Formula  Space group  System  Theory  Remark  Result
Co1 La2 Pt6 Rh3  C2/m, No. 12  -  r2SCAN meta-GGA  not the ground state  net magnetic moment 0.16 μB per atom
As1 Pd5 Pt1  P4/mmm, No. 123  neutral Pd vacancy (11-fold site), 28-atom cell  DFT (PBEsol)  -  density of states within about 0.4 eV of the Fermi level 0.850 states/eV per atom
Mg1 S1 Se1 Zn1  Pm, No. 6  -  DFT-LDA  -  calculated widest gap near the Fermi level 1.796 eV; calculated gap between filled and empty levels 1.796 eV
Au2 Co1 Pd1 Sn4  C2/m, No. 12  (010)-oriented surface, 4.1 Å film  DFT (PBEsol)  doubtful  density of states within about 0.2 eV of the Fermi level 0.622 states/eV per atom